When a (110)-oriented chalcopyrite-type ZnSnSb<sub>2</sub> surface (8.9 Å film) is calculated with HSE, the ionization energy is 4.87 eV.
We ran WC on the (110) surface of SnGeTe2 [P4/mmm] (12.2 Å film) and found that its ionization energy is 4.27 eV.